Simulation summary

When a neutral Mo-site vacancy in Mo₂Si₃C₅ [Cm, monoclinic] (supercell size: 30 atoms, reference: pure elements) is calculated with r²SCAN+SOC (remark: doubtful: it includes the strain energy of another functional's geometry), the E_f is 2.27 eV.

We ran MS-PBEl on a neutral Ir-site vacancy in IrNiCu₂Al₄ [Cmm2, orthorhombic] (supercell size: 32 atoms, reference: pure elements) (remark: doubtful: it includes the strain energy of another functional's geometry) and found that its E_f is 2.99 eV.